With DFT (r2SCAN), we obtain for monoclinic Na3LaU2N6 (space group C2/m) an average QTAIM charge of Na of 0.84 e, an average QTAIM charge of La of 1.86 e, an average QTAIM charge of U of 2.46 e and an average QTAIM charge of N of -1.55 e.

With DFT (r2SCAN), we obtain for monoclinic Sc2IrSi (space group P21/m) an average QTAIM charge of Sc of 1.54 e, an average QTAIM charge of Ir of -2.16 e and an average QTAIM charge of Si of -0.92 e.

Calculations on rhombohedral YZr4S8 (space group R-3m) with DFT (r2SCAN) yield an average QTAIM charge of Y of 1.97 e, an average QTAIM charge of Zr of 2.02 e and an average QTAIM charge of S of -1.26 e.

Calculations on monoclinic C16H14OS (space group Pc) with r²SCAN+rVV10 yield an average QTAIM charge of C of 0.01 e, an average QTAIM charge of H of 0.06 e, an average QTAIM charge of O of -1.17 e and an average QTAIM charge of S of 0.21 e.

Calculations on orthorhombic CsBa2PaS5 (space group Immm) with r²SCAN+rVV10 yield an average QTAIM charge of Cs of 0.83 e, an average QTAIM charge of Ba of 1.50 e, an average QTAIM charge of Pa of 2.33 e and an average QTAIM charge of S of -1.23 e.

Calculations on trigonal BaCaPd2P2 (space group P-3m1) with DFT (r2SCAN) yield an average QTAIM charge of Ba of 1.30 e, an average QTAIM charge of Ca of 1.46 e, an average QTAIM charge of Pd of -0.51 e and an average QTAIM charge of P of -0.87 e.

Calculations on BaCu5Ga2 (space group Immm) with DFT (r2SCAN) yield an average QTAIM charge of Ba of 1.20 e, an average QTAIM charge of Cu of -0.21 e and an average QTAIM charge of Ga of -0.07 e.

With r²SCAN+rVV10, we obtain for monoclinic K2USnSe4 (space group P2/m) an average QTAIM charge of K of 0.80 e, an average QTAIM charge of U of 1.96 e, an average QTAIM charge of Sn of 0.97 e and an average QTAIM charge of Se of -1.13 e.

With r²SCAN+rVV10, we obtain for orthorhombic K8Sb2Te (space group Immm) an average QTAIM charge of K of 0.72 e, an average QTAIM charge of Sb of -2.09 e and an average QTAIM charge of Te of -1.58 e.

Calculations on triclinic C17H20O3 (space group P-1) with r²SCAN+rVV10 yield an average QTAIM charge of C of 0.17 e, an average QTAIM charge of H of 0.03 e and an average QTAIM charge of O of -1.19 e.

With DFT (r2SCAN), we obtain for tetragonal Sr2RhH5 (space group I4mm) an average QTAIM charge of Sr of 1.47 e, an average QTAIM charge of Rh of -0.52 e and an average QTAIM charge of H of -0.49 e.

Calculations on triclinic C10H16Cu2I2NP (space group P-1) with r²SCAN+rVV10 yield an average QTAIM charge of N of -1.32 e, an average QTAIM charge of H of 0.04 e, an average QTAIM charge of Cu of 0.38 e, an average QTAIM charge of C of -0.09 e, an average QTAIM charge of P of 1.70 e and an average QTAIM charge of I of -0.48 e.

Calculations on TlPbVO5 (space group C2/c) with DFT (r2SCAN) yield an average QTAIM charge of Tl of 1.69 e, an average QTAIM charge of Pb of 1.52 e, an average QTAIM charge of V of 2.24 e and an average QTAIM charge of O of -1.09 e.

Calculations on triclinic Yb2Cu(SO4)2(TeO3)2 (space group P-1) with r²SCAN+U yield an average QTAIM charge of Yb of 2.28 e, an average QTAIM charge of Cu of 1.28 e, an average QTAIM charge of Te of 2.43 e, an average QTAIM charge of S of 4.11 e and an average QTAIM charge of O of -1.35 e.

Calculations on monoclinic Ag2CdSnSe4 (space group Pm) with r²SCAN+rVV10 yield an average QTAIM charge of Ag of 0.33 e, an average QTAIM charge of Cd of 0.79 e, an average QTAIM charge of Sn of 1.24 e and an average QTAIM charge of Se of -0.67 e.

Calculations on tetragonal W3Si4 (space group I4/mmm) with DFT (r2SCAN) yield an average QTAIM charge of W of 0.12 e and an average QTAIM charge of Si of -0.09 e.

With DFT (r2SCAN), we obtain for monoclinic CsCrP2S7 (space group C2) an average QTAIM charge of Cs of 0.87 e, an average QTAIM charge of Cr of 1.42 e, an average QTAIM charge of P of 1.60 e and an average QTAIM charge of S of -0.78 e.

Calculations on Sc4RhPd2Zn (space group R-3m) with DFT (r2SCAN) yield an average QTAIM charge of Sc of 1.57 e, an average QTAIM charge of Rh of -1.81 e, an average QTAIM charge of Pd of -1.72 e and an average QTAIM charge of Zn of -1.02 e.

Calculations on monoclinic Ac2PaNpN6 (space group P21/c) with DFT (r2SCAN) yield an average QTAIM charge of Ac of 2.11 e, an average QTAIM charge of Pa of 2.53 e, an average QTAIM charge of Np of 2.42 e and an average QTAIM charge of N of -1.53 e.

Calculations on orthorhombic C10H5N3O2 (space group Pna21) with r²SCAN+rVV10 yield an average QTAIM charge of C of 0.24 e, an average QTAIM charge of H of 0.13 e, an average QTAIM charge of O of -0.48 e and an average QTAIM charge of N of -0.70 e.

Calculations on orthorhombic KLiBr2 (space group Cmcm) with r²SCAN+rVV10 yield an average QTAIM charge of K of 0.85 e, an average QTAIM charge of Li of 0.89 e and an average QTAIM charge of Br of -0.87 e.

Calculations on trigonal Ti4Sb2AsP (space group P-3m1) with DFT (r2SCAN) yield an average QTAIM charge of Ti of 1.39 e, an average QTAIM charge of Sb of -1.09 e, an average QTAIM charge of As of -1.60 e and an average QTAIM charge of P of -1.76 e.

Calculations on triclinic Rb2TaTe3 (space group P-1) with r²SCAN+rVV10 yield an average QTAIM charge of Rb of 0.81 e, an average QTAIM charge of Ta of 1.26 e and an average QTAIM charge of Te of -0.96 e.

Calculations on orthorhombic CaFe6Ge6 (space group Immm) with DFT (r2SCAN) yield an average QTAIM charge of Ca of 1.28 e, an average QTAIM charge of Fe of 0.15 e and an average QTAIM charge of Ge of -0.36 e.